Simulation summary

Within hybrid DFT (HSE06), BaZrAs2 (space group R3m) is found to have a computed bandgap of 0.0 eV.

Cu2InRuO6 (space group P-1) was studied in hybrid DFT (HSE06), where its computed bandgap equals 1.9 eV.

Within hybrid DFT (HSE06), Mn(HF2)2 (space group Fddd) is found to have a computed bandgap of 6.5 eV.

Fr2NaCmF6 (space group Fm-3m) was studied in hybrid DFT (HSE06), where its computed bandgap equals 6.2 eV.

Within hybrid DFT (HSE06), C12H12CoS (space group C2) is found to have a computed bandgap of 2.2 eV.

CaAgScSe3 (space group P21/m) was studied in hybrid DFT (HSE06), where its computed bandgap equals 1.3 eV.

Within hybrid DFT (HSE06), Ca2CuIrO6 (space group P-1) is found to have a computed bandgap of 1.6 eV.

Ni3PdO (space group Pm-3m) was studied in hybrid DFT (HSE06), where its computed bandgap equals 0.0 eV.